| Crystal | System | Theory | Remark | Result |
|---|---|---|---|---|
| interstitial Si near the interface of HfO2/SiO2 on Si(001) | 2.5 Å into the amorphous HfO2 from interface 2, the first interface of SiO2 with HfO2, bonded to 1 Hf + 3 O at charge +2, bonded to 1 Hf + 3 O at charge 0 | HSE06 hybrid DFT | one site in one model; includes a wider rearrangement of the stack; not converged with the cell's size; this method missed its lab check | effective correlation energy U_eff at charge state +1 -0.61 eV |
| amorphous oxide with a metal composition of In:Ga:Zn = 4:1:1 | In atom (bonded to 6 O at 2.12 to 2.31 Å), defect-free, quenched sample 6 | LAK on r2SCAN geometries | such values missed their lab check, which had only other elements; a learned potential made the glass | ¹¹⁵In quadrupole coupling C_Q (eQV_zz/h) 140 MHz |
| reaction Ru(chd)(CO)3(g) + 4/3 O3(g) → Ru(s) + C6H6(g) + 3 CO2(g) + H2O(g) | chd: 1,3-cyclohexadiene | ωB97M-V with measured sublimation enthalpies | this method missed its lab check | ΔH(298 K) of reaction -12.64 eV |
| GaN with dual cation substitution by Zn (8.33%) and Ge (8.33%) in the layered-hexagonal (h-BN-type) phase, layers held planar | stress-free, one quasi-random Ga40Zn4Ge4N48 cell | r2SCAN+rVV10 | - | Q$_{Bader}$(Ga), mean 1.70 e; Q$_{Bader}$(Zn), mean 1.14 e; Q$_{Bader}$(Ge), mean 2.12 e; Q$_{Bader}$(N), mean -1.69 e |